crystal & case & functional & remark & result \\
\hline
a-InGaZnO (In:Ga:Zn = 2:1:3) & O atom (bonded to 2 In and 2 Zn at 1.97 to 2.28 Å), non-defective cell, melt-quench realization 5 & r2SCAN with semicore states & such values missed their lab check; a learned potential made the glass & quadrupole coupling C_Q of ¹⁷O -3.37 MHz \\
amorphous Ga-Zn-O with Ga:Zn = 1:1 & O atom (bonded to 2 Ga and 1 Zn at 1.79 to 2.01 Å), non-defective cell, melt-quench realization 5 & LAK on r2SCAN geometries & such values missed their lab check; a learned potential made the glass & quadrupole coupling C_Q of ¹⁷O 4.24 MHz \\
amorphous In-Zn-O with In:Zn = 5:1 & O atom (neighbours In at 2.10 Å (which has 5 O), In at 2.11 Å (6 O), In at 2.14 Å (5 O), In at 2.34 Å (6 O); 2.11 Å from the defect) at an O vacancy (charge +2; the missing O was bonded to 4 In; nearest metals In at 2.1 Å, In at 2.4 Å, In at 2.6 Å, In at 3.1 Å and In at 3.1 Å) & DFT-r2SCAN & such values missed their lab check; a learned potential made the glass; the sign means little, as η is near 1 & quadrupole coupling C_Q of ¹⁷O 2.67 MHz; field-gradient asymmetry η 0.89 \\
amorphous Ga-Zn-O with Ga:Zn = 5:1 & O atom (bonded to 3 Ga and 1 Zn; 3.88 Å from the defect) at an O vacancy (charge +2; the missing O was bonded to 2 Ga and 2 Zn; nearest metals Ga at 2.2 Å, Ga at 2.4 Å, Zn at 2.5 Å, Zn at 2.8 Å and Ga at 3.4 Å) & HSE06 on r2SCAN geometries & such values missed their lab check; a learned potential made the glass & quadrupole coupling C_Q of ¹⁷O 4.37 MHz \\